Computed values

Calculations on the (010) face of orthorhombic ordered Ta0.4Nb0.6N [Amm2] (22.2 Å film) with WC yield a density of states within about 0.2 eV of the Fermi level of 0.263 states/eV per atom.
With GGA-PBE, we obtain for orthorhombic InO3Sc [Pna21] a formation energy of -2.49 eV/atom.